Calculated properties

| compound | space group | theory | bandwidth of hyperbolic dispersion [eV] | absorptive part ε2 of the interband dielectric function averaged from 800 to 2500 nm |
|---|---|---|---|---|
| ScAu₅ | Cmmm | DFT-r2SCAN | 0.00 | 33 |
| Y₃MgIn₂ | Cmmm | DFT-r2SCAN | 0.00 | 23 |
| ZnSn₄ | I4/mmm | DFT-r2SCAN | 0.00 | 54 |
| BaMg₅ | P6/mmm | DFT-r2SCAN | 0.00 | 35 |
| La₅Cu₂Ga₅ | C2/m | DFT-r2SCAN | 0.00 | 42 |
| CaLa₅Ga₆ | Cmmm | DFT-r2SCAN | 0.00 | 32 |
| AgAuIn₂ | Amm2 | DFT-r2SCAN | 0.00 | 55 |
| Sr₂Pd₄CuSn₃ | P4̄m2 | DFT-r2SCAN | 0.00 | 32 |